According to r²SCAN, PbMgF6 (R-3) has a ΔEf of -2.8 eV atom⁻¹.

According to r2SCAN+U, NiMnAl2O6 (R3) has a ΔEf of -2.5 eV atom⁻¹.

At the r²SCAN level, NaMnW2O8 (P-1) shows a ΔEf of -2.3 eV atom⁻¹.

According to r²SCAN, CaSmHf3N5 (R3m) has a ΔEf of -1.8 eV atom⁻¹.